Computed values

orthorhombic Al3CoRu2 (100) surface (Cmmm, #65), 4.1 Å film by SevenNet-0 (machine-learned potential) => E_surf 2.1 J m⁻²
hexagonal CdMgTe3Zn (10-10) surface (P63mc, #186), 3.9 Å film by DFT (PBEsol) => E_surf 0.3 J m⁻²
orthorhombic Mo2TaTi (010) surface (Imm2, #44), 4.4 Å film by PET-OMAD-S (machine-learned potential) => E_surf 2.6 J m⁻²
La2CCl (R-3m), (11-20) surface, 7.6 Å film by DFT (PBE) (remark: doubtful: it includes the strain energy of another functional's geometry) => E_surf 1.0 J m⁻²
TaWMo (Fmm2), (100) surface, 6.4 Å film by DFT (PBE) (remark: doubtful: it includes the strain energy of another functional's geometry) => E_surf 3.6 J m⁻²
FeB-type NiY (001) surface, 10.8 Å film by DFT (PBEsol) => E_surf 1.4 J m⁻²
orthorhombic MoW (001) surface (Pmmm, #47), 4.4 Å film by DFT (PBE) (remark: doubtful: it includes the strain energy of another functional's geometry) => E_surf 2.9 J m⁻²
MnP-type PdSi (100) surface, 11.1 Å film by optB88-vdW => E_surf 1.7 J m⁻²
rhombohedral PbSnTe2 (11-20) surface (R-3m, #166), 6.7 Å film by SevenNet-0 (machine-learned potential) => E_surf 0.3 J m⁻²
Ga2Al3As2Sb3 (Cm), (010) surface, 4.3 Å film by PET-OMAD-S (machine-learned potential) => E_surf 0.5 J m⁻²
orthorhombic PW (100) surface, 8.6 Å film by DFT (PBE) => E_surf 2.2 J m⁻²
trigonal Te (0001) surface, 4.0 Å film by LAK (remark: doubtful: it includes the strain energy of another functional's geometry) => E_surf 0.5 J m⁻²